Simulation summary

Cu₂PtRuO₅ (space group P2/m, no. 10) by r²SCAN → D_calc 8.25 g/cm³, energy relative to competing phases 52 meV/atom, cohesive energy per atom 4.59 eV/atom, density of states at the Fermi level 0.22 per eV per atom